Simulation summary

formula; space group; system; theory; remark; result
Pb3In2Zn2P4; P-3m1; -; BLYP; doubtful: it includes the strain energy of another functional's geometry; formation energy per atom -0.02 eV per atom
alpha-CO; P213; -; PBEsol+D3; -; average volume per atom 19.7 Å^3/atom
YNiAg; Pmma; -; TM; -; formation energy per atom -0.21 eV per atom
IrTeBr; P3m1; -; vdW-DF2; doubtful; conduction-band effective mass 1.02 m0
RuTa3 intermetallic; No. 11; -; DFT-r2SCAN; -; DOS within ~0.2 eV of EF 0.577 states/eV per atom
Mo7Co intermetallic; No. 166; -; SevenNet-0 (machine-learned potential); not the ground state; lowest optical-branch frequency at the BZ center (negative for an imaginary mode) -38.55 1/cm
CsScCdCl6 (cesium scandium cadmium chloride); No. 149; -; AM05; doubtful: it includes the strain energy of another functional's geometry; formation energy per atom -1.87 eV per atom
ordered Zr0.5Ti1.5B; No. 2; -; DFT-HSE06; -; average volume per atom 13.8 Å^3/atom
Au3AgIn4; R3; -; DFT-PBEsol; -; "D_calc 11.65 g/cm^3; nearest-neighbor distance averaged over all atoms 2.807 Å; cell parameter a 8.565 Å; cell length c 7.793 Å; average distance from the In site to the atoms in its nearest-neighbour shell 2.883 Å"
TiSe2 (titanium selenide); No. 194; -; PBEsol+DMFT; -; "maximum dynamically screened moment of a d shell in the paramagnetic state 0.020 Bohr magnetons; maximum short-time (τ = 0) d-shell moment 1.466 Bohr magnetons; quasiparticle mass enhancement factor m*/mb 1.087"
ordered TiSe1.5Te0.5; No. 187; -; rev-vdW-DF2; -; average volume per atom 23.0 Å^3/atom
Ga5N4Sb; R3m; +0.5% biaxial strain in the (0001) plane; r²SCAN+rVV10; -; "DOS within ~0.2 eV of EF 0.124 states/eV per atom; strain energy 0.682 meV atom⁻¹; average in-plane stress (tensile positive) 1.645 GPa"
XeF2; No. 139; at 2 GPa; rVV10; -; average volume per atom 18.9 Å^3/atom
SbSe2; No. 164; -; revTPSS; doubtful: it includes the strain energy of another functional's geometry; energy per atom referenced to the C2/m structure 59.71 meV atom⁻¹
NaNbS2 (sodium niobium sulfide); No. 187; -1% biaxial strain in the (0001) plane; DFT-HSE06; -; "theoretical direct gap Eg,dir 1.980 eV; harmonic mean of the directional hole effective masses 0.616 m0; strain energy 2.445 meV atom⁻¹; average in-plane stress (tensile positive) -2.240 GPa"
Ge3Se2S; No. 38; -0.8% biaxial strain in the (001) plane; r²SCAN+rVV10; -; average volume per atom 22.8 Å^3/atom